Calculated properties

When Cd2Bi2Se5 (space group P-3m1) is calculated with rev-vdW-DF2, the G_VRH is 23.11 GPa, the VRH Young's modulus is 58.79 GPa, the elastic stiffness c11 is 86.22 GPa, the elastic stiffness c12 is 32.10 GPa and the elastic stiffness c13 is 27.78 GPa.